Simulation summary

Q: What does r2SCAN+rVV10 give for NaMg2AlTe4 [I-42m]?
A: The net spin moment is 0.00 Bohr magnetons per atom.

Task: estimate the DFT-r2SCAN result for the (10-10) facet of YTaN2 [P63/mmc].
Answer: specific surface energy 2.06 J/m²